DFT results

rhombohedral Mn3TeCl4 [R-3m]
functional: r²SCAN+U+rVV10
remark: the magnetic order is undecided
magnetic moment per atom: 0.62 μB/atom

TiAl2Ge [I4/mmm]
functional: r2SCAN
magnetic moment per atom: 0.00 μB/atom

hexagonal Ni6Si2B [P-62m]
functional: PBEsol
magnetic moment per atom: 0.00 μB/atom

trigonal TlCs2Cl3 [P-3m1]
functional: r²SCAN+rVV10
magnetic moment per atom: 0.00 μB/atom